At the DFT (r2SCAN) level, an In atom (bonded to 5 O and 1 H; to 5 O without the defect; 1.96 Å from the defect) at interstitial H (charge -1; as H on metal; nearest metals Ga at 1.6 Å, In at 2.0 Å, Ga at 2.9 Å, Ga at 3.1 Å and Ga at 3.1 Å) in reduced-density amorphous InGaZnO₄ (ρ = 5.24 g cm⁻³) (remark: not checked against measurements; a learned potential made the glass; usually not the lowest form at this charge; without the cell's charged background, about 0.2 eV higher per unit of positive charge; with the core hole its sign may differ) shows an initial-state In 1s core-level binding energy shift relative to the In average in the defect-free film of 0.04 eV and an In 1s binding energy shift without final-state effects, relative to the same atom in the absence of the defect of -0.29 eV.
At the DFT (r2SCAN) level, an In atom (bonded to 5 O; 3.92 Å from the defect) at an O vacancy (charge 0; the missing O was bonded to 3 In and 1 Zn; nearest metals In at 1.7 Å, In at 1.8 Å, In at 2.7 Å, Zn at 2.7 Å and In at 3.6 Å) in amorphous In-Ga-Zn oxide (In:Ga:Zn = 5:1:3) (remark: not checked against measurements; a learned potential made the glass; with the core hole its sign may differ) shows an initial-state In 1s core-level binding energy shift relative to the In average in the defect-free film of 0.38 eV and an In 1s binding energy shift without final-state effects, relative to the same atom in the absence of the defect of -0.03 eV.
According to DFT (r2SCAN), an In atom (bonded to 6 O; 2.63 Å from the defect) at interstitial H (charge +1; as a hydroxyl; nearest metals In at 2.4 Å, In at 2.5 Å, In at 2.6 Å, In at 2.8 Å and In at 3.3 Å) in a-InZnO (In:Zn = 5:1) (remark: not checked against measurements; a learned potential made the glass; without the cell's charged background, about 0.2 eV higher per unit of positive charge; with the core hole its sign may differ) has an initial-state In 1s core-level binding energy shift relative to the In average in the defect-free film of -0.05 eV and an In 1s binding energy shift without final-state effects, relative to the same atom in the absence of the defect of 0.32 eV.
At the DFT (r2SCAN) level, an In atom (bonded to 5 O; 3.58 Å from the defect) at an O vacancy holding one H (charge -1; as H on metal; the missing O was bonded to 1 In and 3 Zn; nearest metals Zn at 1.5 Å, Zn at 1.7 Å, Zn at 1.8 Å, Zn at 2.6 Å and Zn at 2.9 Å) in a-InZnO (In:Zn = 1:3) (remark: not checked against measurements; a learned potential made the glass; metals trap two of the electrons, and in HSE06 such forms are almost never as stable as charge +1; without the cell's charged background, about 0.2 eV higher per unit of positive charge; with the core hole its sign may differ) shows an initial-state In 1s core-level binding energy shift relative to the In average in the defect-free film of 0.23 eV and an In 1s binding energy shift without final-state effects, relative to the same atom in the absence of the defect of 0.04 eV.